[HSE06 on r2SCAN geometries] amorphous InGaZnO4, Ga atom (bonded to 4 O; 2.94 Å from the defect) at interstitial H (charge +1; as a hydroxyl; nearest metals Ga at 2.3 Å, In at 2.6 Å, Ga at 2.6 Å, Zn at 2.7 Å and Ga at 2.9 Å) (remark: such values missed their lab check; a learned potential made the glass): gallium-71 quadrupolar coupling C_Q = -17.1 MHz